First-principles data

PBEsol run on CoSi (cobalt monosilicide) in P213, #198, random substitution of silicon by germanium, Si-site fraction 6%, overall site fraction 3.1/100 finished: typical spacing from one germanium atom to the closest other germanium atom = 3.68 Å, typical interatomic distance from germanium to the closest silicon atom = 2.73 Å, typical interatomic distance from germanium to the closest cobalt atom = 2.34 Å, typical spacing from one silicon atom to the closest other silicon atom = 2.71 Å, typical interatomic distance from silicon to the closest cobalt atom = 2.30 Å, typical spacing from one cobalt atom to the closest other cobalt atom = 2.68 Å
r2SCAN ΔSCF on r2SCAN+rVV10 geometries run on (0001)-oriented β-Si3N4 with surface concentrations of 6.0 × 10¹⁴ NH2/cm² and 6.0 × 10¹⁴ NH/cm², surface N atom (bonded to 2 H, and to S of the adsorbate; 1.5 Å above the adsorbate-free surface's top heavy atom) beside reacted atomic S (turned into H2NS (with NH2 from the slab, on Si)), at a coverage of 0.67/nm² (remark: its lab check passed, but had no case like this; other products may be lower) finished: BE(N 1s) relative to E_vac of the surface prior to adsorption (single-line experimental calibration) = 403.39 eV, N 1s CLS relative to the substrate component = 2.97 eV, N 1s initial-state shift vs. the substrate line = 2.25 eV, N 1s XPS shift due to final-state effects, measured from the substrate's own peak = 0.72 eV
r²SCAN run on Mo bicrystal (bcc) with O interstitial at its asymmetric Σ27 (1 -4 1)/(-11 -4 5) boundary, 35.4°, site ranked 46 of 87 by stability with a machine-learned interatomic potential (1 = most stable), 0.79 solute atoms/nm² (remark: the solute changed the boundary's structure) finished: shortest oxygen-molybdenum distance = 2.07 Å, net atomic charge of the O solute from Bader analysis = -1.24 e, V_Voronoi(O solute) = 11.6 Å^3
LDA run on Hf0.5Zr0.5O2 in the polar orthorhombic Pca2_1 structure with La replacing 12.5% and Ge replacing 6.25% of the cations, charge-balanced by vacancies on 3.12% of the O sites, zero pressure, single Hf13Zr13La4Ge2O62 SQS realization, uniform (no nucleation or domain walls) switching via Pbcm with through-plane O displacement past the cations (remark: not checked against measurements; includes an atom's hop to another site) finished: energy barrier for polarization reversal = 178.8 meV per formula unit, relative energy of the reversed state (initial state = 0, dopants not redistributed) = 27.4 meV per formula unit, ½ΔP on switching, c-axis component = 76.5 μC/cm²